We ran DD-RSH-CAM on a potassium-for-barium substitution in BaTi2O5 (space group Pnma, orthorhombic) and found that its (0/−) thermodynamic transition level above the valence band edge is 2.07 eV and its (0/−) thermodynamic transition level below the conduction band edge is 3.96 eV.
When a titanium vacancy in ZrTiO4 (space group P2/c, monoclinic) is calculated with r2SCAN with HSE06 band edges, the (+/0) thermodynamic transition level above the valence band edge is 1.37 eV, the (+/0) thermodynamic transition level below the conduction band edge is 3.37 eV, the (0/4−) thermodynamic transition level above the valence band edge is 2.10 eV and the (0/4−) thermodynamic transition level below the conduction band edge is 2.64 eV.